Computed values

Ru2LaSb2 (No. 67) | r2SCAN | density of states within about 0.4 eV of the Fermi level: 0.600 states/eV per atom